Computed values

Crystal  Space group  System  Functional  Remark  Result  expt.
YbBO3  R-3c  at 600 K  DFT-r2SCAN  -  third-order anharmonic force in classically sampled thermal configurations as a percent of the harmonic force 20; percentage contribution of four-phonon processes to the scattering of heat-carrying phonons 13; Wigner coherence term as a percentage of total κL 13  -
Cu2SiS3  Cmc21  free holes  HSE06+SOC  -  S (600 K, doping 1e+18 cm⁻³) 626 uV/K; S (600 K, doping 1e+19 cm⁻³) 428 uV/K; S (600 K, doping 1e+20 cm⁻³) 241 uV/K; S (600 K, doping 1e+21 cm⁻³) 110 uV/K  -
pyrite PtP2  -  -  DFT-r2SCAN  -  root-mean-square displacement of Pt along one axis at 0 K 0.025 Å; root-mean-square displacement of P along one axis at 0 K 0.040 Å  -
delafossite AgRhO2  -  1s core orbital of oxygen, reference: IrO2, in space group 136  DFT-r2SCAN  -  VBM-referenced binding energy (BE) 529.79 eV; chemical shift of the core level -0.21 eV; initial-state contribution to the core-level shift -0.51 eV; final-state part of the XPS binding energy shift 0.30 eV  -
MoNi3  Pmmn  -  DFT-r2SCAN  -  elastic compliance S11 at 0 K 2.82 1/TPa; elastic compliance S22 at 0 K 3.13 1/TPa; elastic compliance S33 at 0 K 3.24 1/TPa; elastic compliance S12 at 0 K -0.65 1/TPa; elastic compliance S13 at 0 K -0.77 1/TPa; elastic compliance S23 at 0 K -1.17 1/TPa  -
Sr2Mg(BO3)2  C2/m  300 K  DFT-r2SCAN  -  lattice thermal conductivity κL in the a direction 4.8 W m⁻¹ K⁻¹; lattice thermal conductivity along the b axis 4.9 W m⁻¹ K⁻¹; lattice thermal conductivity along the c axis 3.7 W m⁻¹ K⁻¹  -
C14H14CoN2O8  P-1  -  r²SCAN+rVV10 and HSE06  -  frequency of the highest polar LO mode 3410 1/cm  -
Bi2MgHfO6  P21/c  at 300 K  DFT-r2SCAN  -  lattice thermal conductivity κL in the a direction 2.0 W m⁻¹ K⁻¹; lattice thermal conductivity along the b axis 1.8 W m⁻¹ K⁻¹; lattice thermal conductivity along the c axis 1.9 W m⁻¹ K⁻¹  -
NiTi3V2(PO4)6  R3  at 600 K  r²SCAN+U  -  median mean free path of heat-carrying phonons 24 nm; median group velocity vg of the heat carriers 4.0 km s⁻¹; median lifetime of heat-carrying phonons 4.9 ps  -
Ba2ZnRhO6  Fm-3m  -  DFT-r2SCAN  may be too low, without LO-TO splitting  upper limit of the phonon spectrum 688 1/cm  -
SnSbBS4  P21  -  r²SCAN+rVV10 and r²SCAN  -  piezoelectric stress coefficient e33 maximized over crystal orientation 0.28 C/m²; maximum d33 over all directions 10.9 pC/N; highest shear-mode piezoelectric charge coefficient 23.0 pC/N; hydrostatic piezoelectric strain coefficient (magnitude) 12.2 pC/N; maximum longitudinal piezoelectric voltage coefficient g33* 65.1 mV m/N; largest electromechanical coupling k_t² 1.4 %  -
Tl2CS3  C2/c  -  r²SCAN+rVV10  -  square root of the a-axis mean-square displacement of S at 298 K 0.191 Å; u_rms(S) along b at 298 K 0.161 Å; S c-axis RMS displacement at 298 K 0.170 Å  -
Li2CaGeO4  I-42m  -  DFT-r2SCAN  -  phonon frequency ω of the mode with the highest Raman intensity 732 1/cm; percentage of the total Raman spectral area in the strongest line 63; scattering efficiency of the most intense Raman band 130 ×10⁻⁹ per cm per sr; combined scattering efficiency of all Raman-active modes 210 ×10⁻⁹ per cm per sr; average electronic contribution to the dielectric constant 3.12  -
CoF2  P42/mnm  -  r²SCAN+U  -  pressure coefficient of the highest-frequency mode 7.4 cm-1/GPa; γi of the highest-frequency mode 1.63; minimum phonon Gruneisen parameter with a low-frequency cutoff of 50 cm-1 -15.8; bulk modulus 114 GPa  bulk modulus = 110.41 GPa (rutile, 298 K, adiabatic, Hill average from single-crystal elastic constants, ultrasonic pulse)
Ta2RuPtSn2  I-42d  -  DFT-HSE06  -  optical dielectric constant 17.1; refractive index n 4.13; linear birefringence 0.004; reflectivity below the band gap 0.372; clamped-ion polarisability 24.0 Å³ per formula unit  -
Ba2Y2O5  C2/m  negative charge carriers (e⁻)  HSE06+SOC  -  S (300 K, doping 1e+18 cm⁻³) -508 uV/K; S (300 K, doping 1e+19 cm⁻³) -312 uV/K; S (300 K, doping 1e+20 cm⁻³) -134 uV/K; S (300 K, doping 1e+21 cm⁻³) -36 uV/K  -